First-principles data

## MgAuZn (space group #6)
PBEsol results
density: 9.739 g/cm³
mean distance to the nearest neighbour: 2.788 Å
lattice constant a: 4.017 Å
lattice constant b: 3.924 Å
lattice constant c: 6.511 Å
β of the conventional cell: 107.8 °

## ZrSe2 (zirconium diselenide) (space group #166)
r2SCAN+D3(BJ) results
density: 5.332 g/cm³
mean distance to the nearest neighbour: 2.689 Å
lattice constant a: 3.787 Å
lattice constant c: 37.50 Å
mean distance from the Se site to its 3 nearest neighbours: 2.689 Å
measured: ZrSe2 (P-3m1): density 5.47 g/cm³

## NaLi2Se8S (space group #44)
r²SCAN results
density: 3.997 g/cm³
mean distance to the nearest neighbour: 2.421 Å
lattice constant a: 7.193 Å
lattice constant b: 10.73 Å
lattice constant c: 7.543 Å
mean distance from Se to its nearest neighbour: 2.263 Å

## Al5P3Sb2 (space group #160)
r²SCAN results
density: 3.280 g/cm³
mean distance to the nearest neighbour: 2.443 Å
lattice constant a: 4.065 Å
lattice constant c: 50.04 Å
mean distance from the Al site to its 4 nearest neighbours: 2.497 Å

## HfTaNbC3 (space group #99)
r²SCAN results
density: 11.67 g/cm³
mean distance to the nearest neighbour: 2.237 Å
lattice constant a: 3.200 Å
lattice constant c: 13.57 Å
mean distance from the Hf site to its 6 nearest neighbours: 2.281 Å

## Mn3Ir (space group #223)
r²SCAN results
remark: not the ground state
density: 9.882 g/cm³
mean distance to the nearest neighbour: 2.539 Å
lattice constant a: 4.932 Å
mean distance from the Mn site to its 14 nearest neighbours: 2.866 Å
measured: Mn3Ir (L12 (AuCu3 type), Pm-3m): density 11070 kg/m³, or 11.07 g/cm³

## GaAl3NAs3 (space group #156)
r²SCAN results
density: 4.160 g/cm³
mean distance to the nearest neighbour: 2.235 Å
lattice constant a: 3.802 Å
lattice constant c: 12.42 Å
mean distance from the N site to its 4 nearest neighbours: 2.143 Å

## GaB3P3Sb (space group #8)
r²SCAN results
density: 4.330 g/cm³
mean distance to the nearest neighbour: 2.040 Å
lattice constant a: 13.07 Å
lattice constant b: 3.451 Å
lattice constant c: 6.067 Å
β of the conventional cell: 117.4 °